Calculated properties

formula & space group & case & theory & remark & ¹³C isotropic hyperfine parameter a$_{iso}$ [MHz] & axial component b of the carbon-13 hyperfine tensor (A∥ = a + 2b) [MHz] \\
\hline
4H-SiC & P63mc & O on C's site next to a vacancy of Si, 4H polytype, charge +1, spin 3/2, on the hexagonal site of C and the quasi-cubic site of Si, about Cs symmetry, nucleus: C with 4 Si at 1.86 to 1.95 Å, 3.12 Å from the atom with the most spin & r2SCAN on HSE06 geometries & a state with opposed spins is lower; not HSE06's ground state; in a test radical the isotropic part was over 25% off the all-electron value & 12.2 & -0.96 \\
C & Fd-3m & interstitial C next to interstitial C, charge -1, spin 1/2, about C1 symmetry, nucleus: C with 4 C at 1.50 to 1.55 Å, 2.54 Å from the atom with the most spin & r2SCAN on HSE06 geometries & in a test radical the isotropic part was over 25% off the all-electron value & 30.4 & 2.60 \\